First-principles data

* Si3Ge (P-4m2) with Bi on 12.5% of the Ge sites (1.5×10²¹ cm⁻³), ordered alloy, periodic array of neutral dopants, at the undoped r2SCAN lattice, no spin-orbit coupling: LAK on r²SCAN geometries (remark: the same calculation in HSE06 missed its lab check; the sampled k-points may miss some valleys) electron effective mass from the plasma frequency (undoped host in jellium, same n) 0.473 m0, unscreened plasma energy E_p of the undoped host with an equal conduction-electron density on a uniform positive background 2.10 eV
* amorphous multicomponent oxide with In, Ga and Zn cations in a mole ratio of 3:1:2, O atom (bonded to 4 In; 3.84 Å from the defect) at interstitial H (charge -1; as H on metal; nearest metals Zn at 1.6 Å, Zn at 1.7 Å, Ga at 3.1 Å, In at 3.3 Å and In at 3.3 Å): r2SCAN (remark: such values missed their lab check; a learned potential made the glass; usually not the lowest form at this charge; the sign means little, as η is near 1) ¹⁷O quadrupole coupling C_Q (eQV_zz/h) 2.03 MHz, quadrupolar asymmetry parameter η_Q 0.93
* ZB InP, Zr substitutional on In (Zr_In), charge state +1, free-carrier scattering neglected, defect concentration 1 × 10²⁰ cm⁻³: r²SCAN + T-matrix and Boltzmann transport (remark: this method missed its lab check on dopants that give free carriers; the defect's scattering is probably a little low) average phonon-defect scattering rate at 0.5 THz due to force-constant changes only 0.061 ns⁻¹, average phonon-defect scattering rate at 1 THz due to force-constant changes only 1.5 ns⁻¹, average phonon-defect scattering rate at 1.5 THz due to force-constant changes only 13 ns⁻¹, average phonon-defect scattering rate at 2 THz due to force-constant changes only 31 ns⁻¹, average phonon-defect scattering rate at 3 THz due to force-constant changes only 16 ns⁻¹
* SiMe3(NHSiMe3) adsorbed on bare Si0.5Ge0.5(100), with buckled dimers (p(2×2)), coverage 0.82 per nm², intact: r²SCAN+rVV10 (remark: one random arrangement of the alloy) shortest N-Si bond length between adsorbate and surface 2.00 Å, largest adsorption-induced change in Si-N bond length 0.130 Å, largest adsorption-induced change in Si-C bond length -0.028 Å, largest adsorption-induced change in N-H bond length 0.022 Å